DFT results

1. Ta4SeS11 (Pm): HSE06+D3(BJ) (remark: doubtful: it includes the strain energy of another functional's geometry) ΔE_f -1.02 eV/atom
2. Ni3Co (#187): DFT (PBEsol) ΔE_f 0.01 eV/atom
3. TiZr2Hf3Ge3 (#38): DFT (PBEsol) ΔE_f -0.70 eV/atom
4. Nb3Ti2N5 (#12): r2SCAN meta-GGA ΔE_f -1.46 eV/atom
5. Rh4VTi3 (#139): r2SCAN meta-GGA ΔE_f -0.71 eV/atom
6. InAu3Sb (Pmmn): DFT (PBEsol) ΔE_f -0.10 eV/atom
7. Cd2Be3MgSe6 (#1): HSE06 hybrid DFT ΔE_f -0.90 eV/atom
8. Ir3CoTi2 (#166): DFT (PBEsol) ΔE_f -0.43 eV/atom
9. RuRh2Ga3 (P4/mmm): r2SCAN meta-GGA ΔE_f -0.63 eV/atom
10. Cu3AgZn2Si2S8 (C2): HSE06 hybrid DFT ΔE_f -0.67 eV/atom
11. B8P6SbAs (Amm2): RPA@r2SCAN ΔE_f -0.33 eV/atom
12. WTaN2 (#156): DFT (PBEsol) ΔE_f -0.49 eV/atom